{"compound": "zinc-blende SnGe", "system": "-1.5% biaxial strain in the (110) plane", "method": "GFN1-xTB (tight binding)", "energy relative to the unstrained cell [meV/atom]": 3.546, "mean in-plane stress, positive in tension [GPa]": -1.377}
{"compound": "LaMnSi2", "space_group": "Cmcm", "system": "+3.6% biaxial strain in the (100) plane, other dimensions held", "method": "PBE", "remark": "doubtful", "energy relative to the unstrained cell [meV/atom]": 32.32}
{"compound": "InScZnO4", "space_group": "R3m", "system": "-0.8% biaxial strain in the (11-20) plane", "method": "PET-OMat-S (machine-learned potential)", "energy relative to the unstrained cell [meV/atom]": 1.043, "mean in-plane stress, positive in tension [GPa]": -1.577}
{"compound": "Cs2AgTaS4", "space_group": "Fddd", "system": "-1.5% uniaxial strain along [100]", "method": "PET-OMAD-S (machine-learned potential)", "energy relative to the unstrained cell [meV/atom]": 1.326, "uniaxial stress, positive in tension [GPa]": -0.914}
{"compound": "CuIn2Al3O8", "space_group": "Cm", "system": "+0.8% biaxial strain in the (001) plane", "method": "MACE-MPA-0 (machine-learned potential)", "energy relative to the unstrained cell [meV/atom]": 1.024, "mean in-plane stress, positive in tension [GPa]": 1.808}
{"compound": "hafnium zirconate", "space_group": "I41/a", "system": "+1.5% biaxial strain in the (001) plane", "method": "PBEsol", "energy relative to the unstrained cell [meV/atom]": 8.505, "mean in-plane stress, positive in tension [GPa]": 8.462}
{"compound": "Zn3GeO4", "space_group": "R3m", "system": "+1% biaxial strain in the (0001) plane", "method": "LDA", "energy relative to the unstrained cell [meV/atom]": 1.485, "mean in-plane stress, positive in tension [GPa]": 2.065}
{"compound": "Zn5S2Te3", "space_group": "R3m", "system": "-2.25% uniaxial strain along [1-100]", "method": "Stillinger-Weber (force field)", "energy relative to the unstrained cell [meV/atom]": 4.612, "uniaxial stress, positive in tension [GPa]": -2.632}
{"compound": "Al4PAs3", "space_group": "Amm2", "system": "-2.4% biaxial strain in the (001) plane, other dimensions held", "method": "GFN1-xTB (tight binding)", "energy relative to the unstrained cell [meV/atom]": 12.42, "mean in-plane stress, positive in tension [GPa]": -4.092}
{"compound": "WSi3C4", "space_group": "P3m1", "system": "+0.75% biaxial strain in the (0001) plane", "method": "SevenNet-0 (machine-learned potential)", "energy relative to the unstrained cell [meV/atom]": 1.286, "mean in-plane stress, positive in tension [GPa]": 2.446}
{"compound": "GaAlSbBi", "space_group": "P3m1", "system": "+1.5% biaxial strain in the (0001) plane", "method": "PBE", "energy relative to the unstrained cell [meV/atom]": 4.018, "mean in-plane stress, positive in tension [GPa]": 1.353}
{"compound": "delta-molybdenum mononitride", "space_group": "P63mc", "system": "-4.5% uniaxial strain along [0001]", "method": "PBEsol", "energy relative to the unstrained cell [meV/atom]": 38.93, "uniaxial stress, positive in tension [GPa]": -26.62}
{"compound": "Pb2SnSSe2", "space_group": "Immm", "system": "-0.75% uniaxial strain along [100]", "method": "PET-OMat-S (machine-learned potential)", "energy relative to the unstrained cell [meV/atom]": 0.217, "uniaxial stress, positive in tension [GPa]": -0.325}
{"compound": "Cd4SSeTe2", "space_group": "Pm", "system": "+3% biaxial strain in the (001) plane", "method": "PBEsol", "energy relative to the unstrained cell [meV/atom]": 10.39, "mean in-plane stress, positive in tension [GPa]": 1.879}
{"compound": "Sr2CaO3", "space_group": "P-3m1", "system": "+2.4% biaxial strain in the (0001) plane", "method": "PBEsol", "energy relative to the unstrained cell [meV/atom]": 10.68, "mean in-plane stress, positive in tension [GPa]": 4.400}
{"compound": "AuCuSn2", "space_group": "P-6m2", "system": "-1.6% biaxial strain in the (0001) plane", "method": "MACE-MPA-0 (machine-learned potential)", "energy relative to the unstrained cell [meV/atom]": 3.904, "mean in-plane stress, positive in tension [GPa]": -1.800}
{"compound": "CdZnSSe", "space_group": "P3m1", "system": "+1% biaxial strain in the (0001) plane", "method": "PBE", "energy relative to the unstrained cell [meV/atom]": 1.233, "mean in-plane stress, positive in tension [GPa]": 0.966}
{"compound": "GeSi5N8", "space_group": "Pm", "system": "-3.6% biaxial strain in the (100) plane, other dimensions held", "method": "PBEsol", "energy relative to the unstrained cell [meV/atom]": 52.49, "mean in-plane stress, positive in tension [GPa]": -23.21}
{"compound": "β-cupric pyrophosphate", "space_group": "C2/m", "system": "-0.5% biaxial strain in the (100) plane", "method": "CHGNet 0.3.0 (machine-learned potential)", "remark": "not the ground state", "energy relative to the unstrained cell [meV/atom]": 0.194, "mean in-plane stress, positive in tension [GPa]": -0.520}
{"compound": "MoSTe", "space_group": "R3m", "system": "-1.6% biaxial strain in the (0001) plane", "method": "optB88-vdW", "energy relative to the unstrained cell [meV/atom]": 7.112, "mean in-plane stress, positive in tension [GPa]": -3.197}
{"compound": "Nb4AsP3", "space_group": "C2", "system": "+1.6% biaxial strain in the (001) plane", "method": "PET-OMat-S (machine-learned potential)", "energy relative to the unstrained cell [meV/atom]": 10.02, "mean in-plane stress, positive in tension [GPa]": 5.827}
{"compound": "SnPbO3", "space_group": "Amm2", "system": "-3.6% biaxial strain in the (001) plane, other dimensions held", "method": "LDA", "remark": "doubtful", "energy relative to the unstrained cell [meV/atom]": 45.62}
{"compound": "rock-salt calcium sulphide", "system": "+4.5% shear strain between [110] and [001]", "method": "PBE", "energy relative to the unstrained cell [meV/atom]": 4.936, "shear stress [GPa]": 1.503}
{"compound": "Ba4CaZr5O15", "space_group": "Cmmm", "system": "+2% uniaxial strain along [001], other dimensions held", "method": "PBE", "energy relative to the unstrained cell [meV/atom]": 5.088, "uniaxial stress, positive in tension [GPa]": 5.280}